Calculated properties

With r2SCAN, we obtain for Fe₂IrPd [P4/mmm, No. 123] (biaxially strained by +0.8% in the (001) plane) (remark: doubtful: the average over energy may be far from the value at the Fermi level itself, and can even change the other way) a density of states N(E) averaged over approximately E_F ± 0.4 eV of 0.556 states/eV per atom.

Calculations on WTi2VO8 [C222] (+3.6% uniaxial strain along [010], other dimensions held) with PBEsol yield a density of states N(E) averaged over approximately E_F ± 0.4 eV of 0.541 states/eV per atom, a degree of spin polarisation around E_F of 52.83 %, a highest spin moment of any atom of 1.723 μB, an E_strained − E_unstrained of 3.276 meV/atom and a uniaxial stress σ (positive in tension) of 3.226 GPa.